Simulation summary

Calculations on Si0.53125Ge0.46875/Si on Si(110) with HSE06 with spin–orbit coupling yield a CBO (Si relative to Si0.53125Ge0.46875) of -0.106 eV, a VBO (Si0.53125Ge0.46875 relative to Si) of 0.508 eV, a calculated bandgap of Si0.53125Ge0.46875 of 0.720 eV and a calculated bandgap of Si of 1.123 eV. With r²SCAN, we obtain for Si(001)/MoSi2(110) heterointerface with Bi atoms occupying Si sites (0.56×10¹⁴/cm²) (remark: a nearly equal site gives another shift; the reference site may not be converged; an idealized interface; this method failed its lab check) an energy of segregation from the silicon interior to the interface of -0.91 eV and an impurity segregation energy (interface minus bulk MoSi2) of -3.29 eV. Calculations on P-3m1 CaI2(0001) on R-3 Ba2BiSbO6(10-11) with r2SCAN+rVV10 with HSE06 band edges yield a VBO (CaI2 relative to Ba2BiSbO6) of -3.01 eV and a CBO (CaI2 relative to Ba2BiSbO6) of -1.43 eV. Calculations on Pd2B on SiGe(110) with r²SCAN yield a specific interface energy γi of 0.18 J m⁻². Calculations on monoclinic Ta6S(100) deposited on cubic HfO2(110) with r2SCAN+rVV10 (remark: this method failed a lab check: work of separation) yield an interface separation energy of 2.15 J m⁻². Calculations on a LaScO3 gate dielectric on 4H-SiC with r2SCAN with hybrid band edges (remark: a learned potential made the glass) yield a VBO (4H-SiC relative to LaScO3) of 2.288 eV. Calculations on PdSb deposited on HfO2 with r²SCAN (remark: a learned potential made the glass; this method failed a lab check: effective work function on HfO₂) yield a WF_eff of 4.733 eV. Calculations on Na(110) on Co-ended CoSi(111) (FeSi structure) with r2SCAN+rVV10 yield a work of interfacial separation per unit area of 1.43 J m⁻², an adhesion work (no more than twice the surface energy of the metal) of 0.53 J m⁻², a contact angle of 0 deg and a film–substrate separation of 1.84 Å. Calculations on monoclinic Lu2SiO5(11-1) with a cubic CdTe(111)B overlayer with r2SCAN+rVV10 with HSE06 band edges yield a VBO (CdTe relative to Lu2SiO5) of 2.98 eV and a CBO (CdTe relative to Lu2SiO5) of -2.25 eV. Calculations on the hexagonal Ru(10-11)/tetragonal BaCu2O2(112) interface with r2SCAN+rVV10 with HSE06 band edges (remark: this method failed a lab check: a barrier's change between two metals on one substrate) yield an electron Schottky barrier of 0.93 eV and a hole Schottky barrier of 1.65 eV. Calculations on RuO2 on β-Ga2O3(001) with r2SCAN with HSE06 band edges (remark: this method failed its lab check) yield an electron Schottky barrier of 1.81 eV and a hole Schottky barrier of 2.38 eV. Calculations on cubic Yb(100) deposited on face-centered cubic Pd(100) with r2SCAN+rVV10 yield an interface separation energy of 3.72 J m⁻², a minimum distance across the interface d_min of 2.75 Å and a work function difference (Yb minus Pd) of -2.48 eV. With r2SCAN+rVV10 with HSE06 band edges, we obtain for tetragonal FeGa3(101) with a trigonal Te(10-10) overlayer a VBO (Te relative to FeGa3) of 0.37 eV and a CBO (Te relative to FeGa3) of -0.14 eV. Calculations on tetragonal Zr3Te(110) deposited on orthorhombic CdP2(100) with r2SCAN+rVV10 yield a minimum distance across the interface d_min of 2.50 Å and an interface dipole (ID) of -0.65 eV. Calculations on Zr5Si3 on Si(111), with interfacial N with r2SCAN with HSE06 band edges (remark: this method failed its lab check) yield an electron Schottky barrier of 0.52 eV and a hole Schottky barrier of 0.60 eV. With r2SCAN+rVV10 with HSE06 band edges, we obtain for the hexagonal MnSb(10-10)/rhombohedral BaTiO3(11-20) interface (remark: this method failed a lab check: a barrier's change between two metals on one substrate) an electron Schottky barrier of 0.24 eV and a hole Schottky barrier of 3.43 eV. With a dielectric-dependent hybrid with spin–orbit coupling, we obtain for AgTaO3/K0.5Ag0.5Ta0.75Nb0.25O3 on SrTiO3(001) a VBO (AgTaO3 relative to K0.5Ag0.5Ta0.75Nb0.25O3) of 0.225 eV, a calculated bandgap of AgTaO3 of 3.285 eV and a calculated bandgap of K0.5Ag0.5Ta0.75Nb0.25O3 of 3.162 eV. Calculations on a GeH/SiH van der Waals heterostructure with r2SCAN+rVV10 with HSE06 band edges (remark: this method failed a lab check: barrier for holes) yield a VBO (SiH relative to GeH) of -0.445 eV. With r2SCAN+rVV10, we obtain for orthorhombic La3TaO7(110) deposited on monoclinic PbTi3O7(001) an interface separation energy of 2.56 J m⁻², a minimum distance across the interface d_min of 1.76 Å and an interface dipole (ID) of -3.07 eV. Calculations on Pm-3m LaPd3(100) on P212121 Rb2S5(001) with r2SCAN+rVV10 yield a minimum distance across the interface d_min of 2.29 Å and an interface dipole (ID) of -0.49 eV. Calculations on CaCu5-type ThIr5(10-10) deposited on cubic AlAs(110) with r2SCAN+rVV10 yield a minimum distance across the interface d_min of 2.38 Å and an interface dipole (ID) of 1.04 eV. Calculations on Cr3Ga on AlGaAs2(001) with r2SCAN with HSE06 band edges (remark: this method failed its lab check) yield an electron Schottky barrier of 0.96 eV and a hole Schottky barrier of 0.78 eV. With r2SCAN with HSE06 band edges, we obtain for crystalline Ta3ScN4 deposited on ZrO2, interfacial oxygen 4.5 nm⁻² (remark: a learned potential made the glass; doubtful) a hole Schottky barrier of 3.645 eV. Calculations on the hexagonal Co(0001)/hexagonal NaO(10-10) interface with r2SCAN+rVV10 with HSE06 band edges (remark: this method failed a lab check: a barrier's change between two metals on one substrate) yield an electron Schottky barrier of 0.63 eV and a hole Schottky barrier of 3.35 eV.